DFT results

GLLB-SC gives Bi4Sb4SeSTe10 (P1) a hole effective mass (harmonic mean over directions) of 0.085 m0.

r²SCAN predicts that La₄Zr₂SiO₁₂ (No. 148) (remark: doubtful) has a hole effective mass (harmonic mean over directions) of 2.491 m0.

r²SCAN gives Mg3Cd2Be2ZnS8 (P2) (remark: doubtful) a hole effective mass (harmonic mean over directions) of 0.692 m0.

PBE+D3(BJ) gives a 2D form of Hf₂TiS₆ (No. 12) (1L nanosheet) a hole effective mass (harmonic mean over directions) of 0.220 m0.